Calculated properties

NaPdPCl6 in P-1 was studied in G0W0 from r²SCAN, where its calculated difference between the direct and fundamental G0W0 band gaps without excitonic effects equals 0.02 eV.

Within G0W0 from r²SCAN, In2(BF4)F in P-1 is found to have a calculated difference between the direct and fundamental G0W0 band gaps without excitonic effects of 0.17 eV.

Within G0W0 from r²SCAN, Ba2 Ga1 O6 Sb1 in Fm-3m is found to have a calculated difference between the direct and fundamental G0W0 band gaps without excitonic effects of 0.00 eV.

Within G0W0 from r²SCAN, C2 N2 S2 Sr1 in C2/m is found to have a calculated difference between the direct and fundamental G0W0 band gaps without excitonic effects of 0.10 eV.

RbMgH3 in Pm-3m was studied in G0W0 from r²SCAN, where its calculated difference between the direct and fundamental G0W0 band gaps without excitonic effects equals 2.09 eV.

Within G0W0 from r²SCAN, Br1 Cl1 Cs2 F2 in I4mm is found to have a calculated difference between the direct and fundamental G0W0 band gaps without excitonic effects of 0.00 eV.

Cd2 H6 Ru1 in R-3 was studied in G0W0 from r²SCAN, where its calculated difference between the direct and fundamental G0W0 band gaps without excitonic effects equals 0.20 eV.

Br3 I1 Zn1 in Fddd was studied in G0W0 from r²SCAN, where its calculated difference between the direct and fundamental G0W0 band gaps without excitonic effects equals 0.00 eV.